DFT results

With DD-PBE0 on HSE06 geometries, we obtain for the B<sub>Si</sub>-N<sub>Si</sub> complex in elemental silicon (Si) (charge -1, spin 1/2, about C3v symmetry, nucleus: Si with 4 Si at 2.36 to 2.38 Å, 3.78 Å from the atom with the most spin, mean of 6 alike) (remark: sensitive to the k-mesh) an atomic spin population (Voronoi partitioning) of 0.011 electrons.

Calculations on Co<sub>i</sub> in 4H-carborundum (4H polytype, charge +1, spin 1, about C3v symmetry, nucleus: C with 4 Si at 1.88 to 1.90 Å, 5.01 Å from the atom with the most spin, mean of 6 alike) with r²SCAN on HSE06 geometries yield an atomic spin population (Voronoi partitioning) of 0.003 electrons.